Computed values

HSE06 with spin–orbit coupling predicts that n-type conduction in orthorhombic Na2CdCl4 (sodium cadmium chloride) [Pbam, orthorhombic] has a largest ratio of power factor to scattering time at room temperature of 2.7 ×10¹⁰ W/(m K² s), a largest ratio of power factor to scattering time at 600 K of 7.3 ×10¹⁰ W/(m K² s) and a largest ratio of power factor to scattering time at 900 K of 13 ×10¹⁰ W/(m K² s).

r²SCAN+rVV10 predicts that tetragonal K2MgCl4 (potassium magnesium chloride) [I4/mmm, tetragonal] (remark: has imaginary modes) has a largest imaginary phonon frequency of -25 1/cm, a highest lattice vibrational frequency of 369 1/cm and a frequency of the highest longitudinal optical (LO) mode at the Γ point of 369 1/cm.

hybrid DFT (HSE06) predicts that 2H-NbLiS2 has an ε_inf of 11.4, a refractive index (RI) of 3.37, a refractive index anisotropy (Δn) of 1.255, a R (below E_g) of 0.294 and an optical polarizability of 11.7 Å³ per formula unit.

DFT (r2SCAN) gives orthorhombic BaPd4B (barium palladium boride) [Pnma, orthorhombic] a critical temperature T_c (Coulomb pseudopotential μ* = 0.10) of 0.00 K and a critical temperature T_c (Coulomb pseudopotential μ* = 0.16) of 0.00 K.

DFT (r2SCAN) predicts that B2 AlIr [Pm-3m, cubic] has an atomic volume of 13 Å3/atom.

hybrid DFT (HSE06) predicts that positive charge carriers (holes) in trigonal Nd2O2Se (neodymium oxyselenide) [P-3m1, trigonal] has a Seebeck coefficient α for a doping density of 1e+18/cm³ at 900 K of 703 uV/K, a Seebeck coefficient α for a doping density of 1e+19/cm³ at 900 K of 505 uV/K, a Seebeck coefficient α for a doping density of 1e+20/cm³ at 900 K of 308 uV/K and a Seebeck coefficient α for a doping density of 1e+21/cm³ at 900 K of 122 uV/K.

DFT (r2SCAN) predicts that Rb2LiPO4 [Cmc21] has a phonon contribution to the Helmholtz free energy (T = 50 K) of 72 meV per atom, a phonon contribution to the Helmholtz free energy (T = 100 K) of 69 meV per atom, a phonon contribution to the Helmholtz free energy (T = 200 K) of 55 meV per atom, a phonon contribution to the Helmholtz free energy (T = 298 K) of 34 meV per atom, a phonon contribution to the Helmholtz free energy (T = 600 K) of -66 meV per atom and a phonon contribution to the Helmholtz free energy (T = 1000 K) of -252 meV per atom.

DFT (r2SCAN) gives orthorhombic BaB4S7 [Pmn21, orthorhombic] a Froehlich coupling parameter of the electron polaron of 1.44, an E_b (electron polaron) of 42 meV, a polaronic electron mass of 1.0 m_0, a Fröhlich coupling constant α for holes of 1.43, an E_b (hole polaron) of 42 meV and a hole effective mass including the polaron correction of 0.95 m_0.

DFT (r2SCAN) predicts that clinopyroxene MgGeO3 [C2/c] has a hole Fröhlich coupling constant of 4.1 and a dimensionless Fröhlich coupling strength for conduction electrons of 1.6.

DFT (r2SCAN) predicts that Na5ReO6 [C2/m] (at 300 K) has a κ_L along a of 3.3 W m-1 K-1, a κ_L along b of 2.6 W m-1 K-1 and a lattice thermal conductivity κ_l in the c direction of 2.9 W m-1 K-1.

r²SCAN with spin–orbit coupling predicts that n-type conduction in trigonal Cu2InGaO4 (copper indium gallium oxide) [P-3m1, trigonal] (remark: The undoped crystal's own electrons and holes change the coefficient by 10 μV/K or more up to 10¹⁹ per cm³ at 900 K, and the second set's often at heavier doping and lower temperature too. Those values hang on the gap, and on giving electrons and holes the same relaxation time. r2SCAN usually makes a gap too narrow. HSE06 gives these bands a gap of 1.86 eV) has a Seebeck coefficient α for a doping density of 1e+18/cm³ at 600 K of -486 uV/K, a Seebeck coefficient α for a doping density of 1e+19/cm³ at 600 K of -295 uV/K and a Seebeck coefficient α for a doping density of 1e+20/cm³ at 600 K of -122 uV/K.

r²SCAN+U predicts that ZnNi4O8 [R-3m] has a first moment of the normalized phonon density of states of 425 1/cm, a Debye temperature from the mean phonon frequency of 815 K, a max. phononic bandgap width of 0 1/cm, a zero-point energy (ZPE) of 79.0 meV per atom and a c_V(298 K) of 0.529 J/(g K).

DFT (r2SCAN) predicts that hexagonal La3FeGaS7 (lanthanum iron gallium sulfide) [P63, hexagonal] (at 300 K) has a phonon frequency at 50% of cumulative κ_lat (grain size 100 nm) of 39 1/cm and a phonon frequency at 90% of cumulative κ_lat (grain size 100 nm) of 132 1/cm.

r²SCAN+U predicts that triclinic Na2MnP2O7 (sodium manganese pyrophosphate) [P-1, triclinic] has an average on-site force constant of Na of 44 N/m, an average on-site force constant of Mn of 142 N/m, an average on-site force constant of P of 1025 N/m and an average on-site force constant of O of 348 N/m.

DFT (r2SCAN) predicts that rhombohedral ZnYPO [R-3m, rhombohedral] has a mean CLTE (100 K) of 5.5 ppm/°C, a mean CLTE (200 K) of 9.1 ppm/°C, a mean CLTE (300 K) of 10.4 ppm/°C, a mean CLTE (400 K) of 10.9 ppm/°C, a mean CLTE (500 K) of 11.2 ppm/°C and a mean CLTE (700 K) of 11.4 ppm/°C.

HSE06 with spin–orbit coupling predicts that Ba2Ca2P2S [I4/mmm] has a S_undoped(600 K) with DOS scattering of -860 uV/K and a S_undoped(900 K) with DOS scattering of -590 uV/K.

r²SCAN+U gives trigonal CrInTeO6 [P-31c, trigonal] (at 300 K) a phonon frequency at 50% of cumulative κ_lat (grain size 100 nm) of 101 1/cm and a phonon frequency at 90% of cumulative κ_lat (grain size 100 nm) of 254 1/cm.

DFT (r2SCAN) gives cubic Ru2MnGe (ruthenium manganese germanide) [Fm-3m, cubic] a direction-averaged coefficient of linear thermal expansion (CLTE) at room temperature of 8.4 ppm/°C, a mean coefficient of linear thermal expansion from 300 to 1000 K of 9.0 ppm/°C, a coefficient of thermal expansion at room temperature in the full quasiharmonic approximation of 8.8 ppm/°C, an electronic contribution to the thermal expansion coefficient of 0.1 ppm/°C, a mean Gruneisen coefficient γ(300 K) of 2.01 and a thermal pressure slope α_V·K_T at room temperature of 5.9 MPa/K.

DFT (r2SCAN) gives NaCN2H [Pbcm] a formation energy of -0.3 eV per atom.

DFT (r2SCAN) predicts that γ-C2S (at 600 K) has a size of cubic forces relative to harmonic forces in per cent for classical thermal motion of 20, a % of heat-carrying phonon scattering from 4ph processes of 9 and a coherence contribution to lattice thermal conductivity in percent of 16.

DFT (r2SCAN) gives rhombohedral ScIn3S6 (scandium indium sulfide) [R3, rhombohedral] a strongest IR peak position of 257 1/cm, a maximum IR mode intensity of 2901 km/mol, a combined IR intensity of all vibrational modes of 6482 km/mol and a highest polar longitudinal optical phonon frequency of 360 1/cm.

DFT (r2SCAN) gives tetragonal YAgCr2O8 (yttrium silver chromium oxide) [I-4, tetragonal] (at 300 K) a lattice thermal conductivity of 2.2 W m-1 K-1, a κ_L (isotopically pure) of 2.2 W m-1 K-1, a polycrystalline lattice thermal conductivity (100 nm grain size) of 1.9 W m-1 K-1, a lattice contribution to the thermal diffusivity of 0.85 mm²/s, a heat capacity at constant volume (C_v) of 2.57 MJ/(m³ K) and a heat-capacity-weighted anharmonic linewidth-to-frequency ratio in percent of 2.8.

DFT (r2SCAN) gives orthorhombic SmOF (samarium oxyfluoride) [Pnma, orthorhombic] an average on-site force constant of Sm of 251 N/m, an average on-site force constant of O of 192 N/m and an average on-site force constant of F of 70 N/m.

DFT (r2SCAN) gives Cu3PSe2S2 [Pmn21] (remark: signs depend on the cell's orientation) an e15 of -0.06 C/m2, an e24 of 0.03 C/m2, an e31 of 0.03 C/m2, an e32 of 0.07 C/m2 and an e33 of -0.21 C/m2.

r²SCAN with spin–orbit coupling predicts that n-type conduction in trigonal Ge3Te2Se [P3m1, trigonal] (remark: The undoped crystal's own electrons and holes change the coefficient by 10 μV/K or more up to 10¹⁸ per cm³ at 600 K and up to 10¹⁹ at 900 K, and the second set's often at heavier doping and lower temperature too. Those values hang on the gap, and on giving electrons and holes the same relaxation time. r2SCAN usually makes a gap too narrow. HSE06 gives these bands a gap of 0.57 eV) has a Seebeck coefficient α for a doping density of 1e+18/cm³ at room temperature of -427 uV/K, a Seebeck coefficient α for a doping density of 1e+19/cm³ at room temperature of -236 uV/K, a Seebeck coefficient α for a doping density of 1e+20/cm³ at room temperature of -88 uV/K and a Seebeck coefficient α for a doping density of 1e+21/cm³ at room temperature of -64 uV/K.

r²SCAN with spin–orbit coupling gives AlTaS4 [P2/m] (remark: The undoped crystal's own electrons and holes change the coefficient by 10 μV/K or more up to 10¹⁸ per cm³ at 300 K, up to 10²⁰ at 600 K and up to 10²⁰ at 900 K, and the second set's often at heavier doping and lower temperature too. Those values, of which some even have their sign reversed, hang on the gap, and on giving electrons and holes the same relaxation time. r2SCAN usually makes a gap too narrow. HSE06 gives these bands a gap of 0.55 eV) an intrinsic conductivity normalised by the relaxation time τ at room temperature of 0.071 ×10¹⁸ per Ω m s, an intrinsic conductivity normalised by the relaxation time τ at 600 K of 1.4 ×10¹⁸ per Ω m s and an intrinsic conductivity normalised by the relaxation time τ at 900 K of 4.9 ×10¹⁸ per Ω m s.

r²SCAN+U predicts that trigonal SrCo2F6 (strontium cobalt fluoride) [P-31m, trigonal] (at 300 K) has a phonon frequency at 50% of cumulative κ_lat (grain size 100 nm) of 64 1/cm and a phonon frequency at 90% of cumulative κ_lat (grain size 100 nm) of 175 1/cm.

DFT (r2SCAN) predicts that tetragonal intermetallic Ti2Ta2In [I4/mmm, tetragonal] has an intrinsic resistivity at 300 K of 31 micro-ohm cm.

HSE06 with spin–orbit coupling gives electrons in InGaN2 [I-42d] a largest ratio of power factor to scattering time at room temperature of 1.4 ×10¹⁰ W/(m K² s), a largest ratio of power factor to scattering time at 600 K of 3.9 ×10¹⁰ W/(m K² s) and a largest ratio of power factor to scattering time at 900 K of 7.0 ×10¹⁰ W/(m K² s).

r²SCAN with spin–orbit coupling predicts that rhombohedral MgSnTe2 (magnesium tin telluride) [R-3m, rhombohedral] (remark: The undoped crystal's own electrons and holes change the coefficient by 10 μV/K or more up to 10¹⁹ per cm³ at 300 K, up to 10²⁰ at 600 K and up to 10²⁰ at 900 K, and the second set's often at heavier doping and lower temperature too. Those values, of which some even have their sign reversed, hang on the overlap, and on giving electrons and holes the same relaxation time. r2SCAN can close a real gap. HSE06 gives these bands no gap) has an intrinsic Seebeck coefficient at room temperature of -63 uV/K, an intrinsic Seebeck coefficient at 600 K of -93 uV/K and an intrinsic Seebeck coefficient at 900 K of -104 uV/K.

DFT (r2SCAN) predicts that orthorhombic SrSnS3 (strontium tin sulfide) [Pnma, orthorhombic] has a square root of the per-axis mean-square displacement (MSD) of Sr at 0 K of 0.046 Å, a square root of the per-axis mean-square displacement (MSD) of Sn at 0 K of 0.037 Å and a square root of the per-axis mean-square displacement (MSD) of S at 0 K of 0.052 Å.

DFT (PBEsol) gives tetragonal intermetallic Fe3Ir4 [I4/mmm, tetragonal] a ħω_p (majority spin) of 4.1 eV, a density of states at the Fermi energy in the majority spin channel of 0.57 per eV per atom, an electron-phonon coupling strength in the majority-spin channel of 0.66, a transport e-ph coupling strength of majority-spin electrons of 0.69, a spin-resolved plasma frequency (minority channel) of 4.2 eV and a minority-spin density of states at the Fermi level of 0.70 per eV per atom.